DFT results

Calculations on Zr_La in La-Ag-Al compound LaAg2Al3 (P6/mmm) (1 in 9) with DFT (PBEsol) (remark: doubtful) yield a substitution energy of 1.75 eV.